DFT results

chlorine substituting for oxygen in amorphous InGaZnO<sub>4</sub> (averaged over sites) was studied in DFT (r2SCAN) (remark: a learned potential made the glass; not checked against measurements; some of the neutral vacancies are shallow in r2SCAN, and may ionise in a larger cell), where its Fermi level, counted upwards from the conduction band minimum, at which the ion takes two electrons and parts into a neutral O vacancy and a distant ion (charge +1) equals 0.58 eV.

F on O's site in amorphous Ga-Zn oxide (Ga:Zn = 1:5) (at an O site originally bonded to Ga at 1.87 Å, Zn at 2.02 Å, Zn at 2.03 Å, Zn at 2.12 Å) was studied in DFT (r2SCAN) (remark: a learned potential made the glass; not checked against measurements; one site in one model; includes a lasting rearrangement of the glass), where its Fermi level, counted upwards from the conduction band minimum, at which the ion takes two electrons and parts into a neutral O vacancy and a distant ion (charge +1) equals 0.84 eV.